Simulation summary

With GW (G₀W₀@HSE06), we obtain for the neutral point defect P_As (site 4 of 4) in InGa6P3As4 (P1) (calculated in a cell of 28 atoms) a calculated largest gap near E_F of 1.619 eV and a calculated ε(lowest unoccupied) − ε(highest occupied) of 1.619 eV.
Calculations on MnB2TiO6 (R-3) with HSE06 yield a calculated largest gap near E_F of 3.392 eV, a calculated ε(lowest unoccupied) − ε(highest occupied) of 3.392 eV and a max. atomic spin moment m_s of 4.506 μ_B.